Computed values

compound  case  theory  remark  result
bare (001) facet of the β polymorph of Mo2N  ordered monolayer of the phosphonic acid C4H11O3P (R-PO(OH)2 → RPO3H* + ½ H2, R = butyl), 2-molecule cell, 3.69 molecules/nm²  optB88-vdW on rev-vdW-DF2 geometries  this kind of calculation missed its lab check; r2SCAN+rVV10's magnetism here may be an artefact; such changes were mostly too negative; noisy by about 0.05 eV; protons moved, so the layer isn't quite the equation's product  work function change upon coating -1.06 eV
bare Ni(111)  ordered monolayer of the sulfonic acid C8H18O3S (R-SO3H → RSO3* + ½ H2, R = octyl), 3.21 molecules per nm², 1 per cell  rev-vdW-DF2  this kind of calculation missed its lab check; such changes were mostly too negative  work function change upon coating 0.14 eV
unpassivated (110) face of rutile-structured SnO2  ordered monolayer of the thiol C6HF5S (R-SH → RS* + H*, R = pentafluorophenyl, H* on a surface anion), 1-molecule cell, 2.33 molecules/nm²  rev-vdW-DF2  this kind of calculation missed its lab check; sensitive to the slab's thickness; such changes were mostly too negative  coating-induced vacuum level shift without band bending -0.39 eV
bare (010) facet of the β polymorph of Ga2O3  ordered monolayer of the sulfonic acid C6H6O3S (R-SO3H → RSO3* + H*, R = phenyl, H* on a surface anion), 3-molecule cell, 4.37 molecules/nm²  optB88-vdW on rev-vdW-DF2 geometries  this kind of calculation missed its lab check; such changes were mostly too negative  coating-induced vacuum level shift without band bending -1.80 eV